Computed values

r2SCAN+rVV10 predicts that Sr3SnS4 (R3m) has a density ρ of 3.92 g cm⁻³, an energy above the lowest-energy combination of other phases of 6 meV/atom and a cohesive energy of 4.70 eV per atom.
r2SCAN+rVV10 predicts that a (100)-oriented surface of Na3W2O7 (P21/c, no. 14) has a surface energy γ of 0.6 J m-2.
TASK predicts that BaSrSnS3 (P3m1, no. 156) has a calculated difference between the minimum direct gap and the fundamental gap with the TASK functional of 0.00 eV.
r2SCAN+rVV10 predicts that Li3ScTi4Co2Ni3Ge5 (P1) has a calculated E_gap of 0.9 eV.
r2SCAN+U predicts that AlCr6Rh3O24 (R3, no. 146) has a calculated minimum direct band gap of 1.22 eV and a calculated band-gap energy (incl. SOC) of 1.07 eV.
AMSET without the carriers' screening of phonons (r2SCAN's bands fitted to HSE06's, with spin-orbit coupling) gives ordered Mg0.5Cd0.5Te0.75Se0.25 (C2, no. 5) a relative contribution of polar optical phonons to electron scattering in the pure crystal at 900 K of 96 %, an n-type power factor anisotropy at 900 K (AMSET, best-axis peak over worst-axis value at the same doping) of 1.1, an n-type PF_max at 900 K (AMSET, best axis) of 4.5 μW/(cm K²), an n-type electrical conductivity from AMSET at a carrier density of 10¹⁹ cm⁻³ and T = 900 K of 79 S/cm and a μ_n from AMSET at 900 K and 10¹⁹ electrons/cm³ of 49 cm² V⁻¹ s⁻¹.
r²SCAN gives ZrBeB (P63/mmc, no. 194) a net magnetic moment μ of 0.0 μB/atom.
r²SCAN gives ordered W0.75Mo0.25AlB (Imm2, no. 44) an average volume per atom of 12 Å^3/atom.